First-principles data

Mg4PdZn (C2/m), (100) surface, 20.1 Å film by DFT (PBEsol) => density of states within about 0.2 eV of the Fermi energy 0.334 states/eV per atom
LaB₆ (Pm3̄m), (110)-oriented surface, 8.8 Å film by DFT (PBE) => density of states within about 0.2 eV of the Fermi energy 0.304 states/eV per atom
Cu, (111)-oriented slab, about 8 Å thick, with Al for the outermost Cu by DFT (LDA) => density of states within about 0.2 eV of the Fermi energy 0.314 states/eV per atom
Mn (Fm3̄m), (311)-oriented surface, 13.6 Å film by DFT (r2SCAN) (remark: doubtful) => density of states within about 0.2 eV of the Fermi energy 1.319 states/eV per atom
θ-Al2Cu (I4/mcm), (101) surface, 5.7 Å film by DFT (LDA) => density of states within about 0.2 eV of the Fermi energy 0.333 states/eV per atom
RuFe (Pm3̄m) by DFT (PBEsol) => density of states within about 0.2 eV of the Fermi energy 1.423 states/eV per atom, ⟨vF⟩ 3.649 10⁵ m/s, spin polarization near the Fermi level -13.19 %, maximum site-projected spin moment 2.508 μ_B
CuSnO2 (P4mm), sheet, 1 layer by LDA+U (remark: doubtful) => density of states within about 0.2 eV of the Fermi energy 0.251 states/eV per atom
InGaNSb (R3m) by r2SCAN+D3(BJ) => density of states within about 0.2 eV of the Fermi energy 0.198 states/eV per atom
SnGe (P6̄m2), (0001)-oriented surface, 14.4 Å film, hydrogen-capped by DFT (PBE) => density of states within about 0.2 eV of the Fermi energy 0.026 states/eV per atom, surface energy referenced to the bulk and molecular H₂ 0.402 J m-2
VMoCo2Si2 (Pmn21), (100) surface, 3.5 Å film by DFT (PBEsol) => density of states within about 0.2 eV of the Fermi energy 1.214 states/eV per atom
FeRh2Sb (I4/mmm), (100) surface, 4.0 Å film by DFT (PBE) => density of states within about 0.2 eV of the Fermi energy 1.171 states/eV per atom, spin polarization near the Fermi level -17.09 %, maximum site-projected spin moment 2.946 μ_B
hcp Na, (0001)-oriented surface, 6.2 Å film by PBEsol+D3(BJ) => density of states within about 0.2 eV of the Fermi energy 0.461 states/eV per atom
CoPtNi (P2/m), (001) surface, 19.2 Å film by vdW-DF-cx => density of states within about 0.2 eV of the Fermi energy 1.255 states/eV per atom, spin polarization near the Fermi level -65.34 %, maximum site-projected spin moment 1.864 μ_B
AlZr (P6̄m2) by optB86b-vdW => density of states within about 0.2 eV of the Fermi energy 1.139 states/eV per atom, ⟨vF⟩ 3.505 10⁵ m/s
Cd4S3Te (R-3m) by DFT (r2SCAN) => density of states within about 0.2 eV of the Fermi energy 0.129 states/eV per atom
1T-TiSe₂ (P3̄m1), nanosheet, 2 layers by LDA (VWN) => density of states within about 0.2 eV of the Fermi energy 0.302 states/eV per atom
Ni₂AsI (P6̄m2), (112̄0)-oriented surface, 5.6 Å film by DFT (PBEsol) => density of states within about 0.2 eV of the Fermi energy 0.693 states/eV per atom
B1 ZrN, (001)-oriented surface, 13.8 Å film by DFT (PBE) => density of states within about 0.2 eV of the Fermi energy 0.303 states/eV per atom
SrLaCuO₄ (I4mm) by DFT (r2SCAN) => density of states within about 0.2 eV of the Fermi energy 0.236 states/eV per atom
Ta₂N (P3̄1m), (101̄0)-oriented surface, 4.6 Å film by DFT (r2SCAN) => density of states within about 0.2 eV of the Fermi energy 0.705 states/eV per atom
NbRu₂Al (P4/mmm) by DFT (PBE) => density of states within about 0.2 eV of the Fermi energy 0.311 states/eV per atom, ⟨vF⟩ 4.231 10⁵ m/s, Voigt–Reuss–Hill shear modulus 110.3 GPa, E_VRH 283.9 GPa, elastic modulus C11 367.9 GPa, elastic modulus C12 147.5 GPa
NbMo₂ (P3̄m1), (0001)-oriented surface, 14.0 Å film by DFT (PBE) => density of states within about 0.2 eV of the Fermi energy 0.819 states/eV per atom
TiW (P21/m), (001) surface, 15.4 Å film by DFT (r2SCAN) => density of states within about 0.2 eV of the Fermi energy 1.258 states/eV per atom
PtAu (R3̄m), (101̄0)-oriented surface, 6.5 Å film by DFT (PBEsol) => density of states within about 0.2 eV of the Fermi energy 0.912 states/eV per atom